When PbAs2O6 (P-31m) is measured, the density is 6.42 g/cm³ (288 K). According to DFT-r2SCAN, PbAs2O6 (P-31m, #162) has a mass per unit volume of 6.57 g/cc, a formation energy ΔEcp relative to the most competing phases of -67 meV per atom and a cohesive energy of the solid of 4.24 eV atom⁻¹.
According to DFT-r2SCAN, Pt3GeSi5 (Imm2) has an E_f of -0.39 eV atom⁻¹.
According to DFT-r2SCAN, SrPmAlO4 (I4mm, #107) has a mass per unit volume of 6.29 g/cc and a formation energy ΔEcp relative to the most competing phases of -17 meV per atom.
According to PET-OMAD, anharmonic (SCPH), static frequency at 300 K (on a structure that the potential relaxed and DFT didn't), KIF6 (potassium hexafluoroiodate) (R-3, #148) (temperature: 300) has a static SCPH frequency of the lowest zone-center optical mode at room temperature using an MLIP of 27 cm⁻¹.